DFT results

Calculations on Ga1 La1 Ni2 [P63/mmc, no. 194] with DFT-PBEsol yield a ΔHf of -0.51 eV atom⁻¹. Calculations on ordered In2Se0.5S2.5 [Cm, no. 8] with PET-MAD-S 1.6+D3(BJ) (machine-learned potential) yield a maximum zone-centre vibrational frequency of the computational cell of 319.6 1/cm and an E_mix (ref. In2S3 and In2Se3, both Cm) of 4.316 meV atom⁻¹. Calculations on Rb2HfBr4I2 [C2/m] with DFT-PBEsol yield a static εr of 8.2. With DFT-r2SCAN, we obtain for ordered In0.8Ga0.2As0.2Sb0.8 [R3m, no. 160] (remark: metallic, and in good metals electrons carry most of the heat; the lattice part leaves out scattering by electrons, so may be too high) a wavenumber of the lowest-lying optical phonon at the Brillouin zone centre (negative if imaginary) of 27.36 1/cm, an orientation-averaged phonon thermal conductivity at room temperature of 10.82 W/mK, a κL perpendicular to c at room temperature of 11.59 W/mK and a direction-averaged lattice contribution to the thermal conductivity at room temperature with every element isotopically pure of 10.88 W/mK. With DFT (LDA), we obtain for Ga6 S1 Se5 [P3m1, no. 156] (at 1.5 GPa) a volume per atom of 22.2 Å³ per atom. With BEEF-vdW, we obtain for Rh1 Sn1 Sr1 [P4/nmm, no. 129] (remark: doubtful: the average over energy may be far from the value at the Fermi level itself, and can even change the other way) an electronic density of states near the Fermi level (within about 0.2 eV) of 0.930 states/eV per atom. With SevenNet-l3i5 (machine-learned potential), we obtain for WTi2VC4 [Pmm2] a ΔHf of -0.32 eV atom⁻¹. Calculations on Ag1 Be1 Cu1 Ge1 Te4 [I-4, no. 82] with MACE-MPA-0 (machine-learned potential) yield a volume per atom of 28.0 Å³ per atom. Calculations on C1 Ge3 Si4 [P-4m2, no. 115] with DFT-HSE06 yield a volume per atom of 18.1 Å³ per atom. Calculations on TiZr3Nb2N6 [P-6m2] with DFT-HSE06 yield a volume per atom of 10.9 Å³ per atom. With DFT-PBEsol, we obtain for Ag1 B1 Se2 [I-42d, no. 122] (remark: doubtful) a directionally averaged hole effective mass (harmonic mean) of 0.324 m₀. With DFT-r2SCAN, we obtain for Co2 Nb1 Si3 [P-4m2, no. 115] (remark: without LO-TO splitting) a highest phonon wavenumber at q = 0 (without LO–TO splitting) of 385 1/cm. Calculations on Al2 B1 N3 [Cc, no. 9] (+2% isotropic strain within the (100) plane) with DFT-r2SCAN yield a strain energy of 12.46 meV atom⁻¹ and a mean in-plane normal stress in the tension-positive convention of 10.90 GPa. With DFT-HSE06, we obtain for Cd1 Pb2 S3 [Immm, no. 71] (+3% isotropic strain within the (001) plane) a volume per atom of 25.4 Å³ per atom. With DFT-PBEsol, we obtain for In1 Pt5 [P-62m, no. 189] (-1.6% isotropic strain within the (0001) plane) a volume per atom of 15.5 Å³ per atom. Experimentally, unstrained BP (adamantine, F-43m) has a band gap of 2.0 eV (300 K). With DFT-HSE06, we obtain for wurtzite BP [P63mc] (+2.25% biaxial strain in the (11-20) plane, other dimensions held) a calculated energy gap of 1.74 eV. With MVS, we obtain for Ba1 Li4 P2 [R-3m, no. 166] a calculated energy gap of 1.25 eV. With MACE-MPA-0 (machine-learned potential), we obtain for Pd1 Ti2 W1 [P4/mmm, no. 123] a wavenumber of the lowest-lying optical phonon at the Brillouin zone centre (negative if imaginary) of 113.1 1/cm. Calculations on S3 Se3 Sn2 Ti1 [P3m1, no. 156] (at 2 GPa) with HSE06+D3(BJ) yield a calculated energy gap of 0.74 eV. With PET-MAD-S 1.6 (machine-learned potential), we obtain for Au3 Ba2 Ga1 [Pmm2, no. 25] a volume per atom of 28.3 Å³ per atom. With HSE06+D3(BJ), we obtain for gold difluoride [Cmce, no. 64] (-1% uniaxial strain parallel to [001]) a wavenumber of the lowest-lying optical phonon at the Brillouin zone centre (negative if imaginary) of -417.2 1/cm. With r2SCAN+D4+SOC, we obtain for Ag1 In1 O4 Zn2 [I-42m, no. 121] a volume per atom of 13.6 Å³ per atom. With PET-OMAD-S (machine-learned potential), we obtain for Au2 La1 P2 Sr1 [P-3m1, no. 164] (remark: without LO-TO splitting) a highest phonon wavenumber at q = 0 (without LO–TO splitting) of 256 1/cm. With DFT-r2SCAN, we obtain for Au1 Ca1 O2 [C2/m, no. 12] an effective mass of electrons of 0.39 m₀.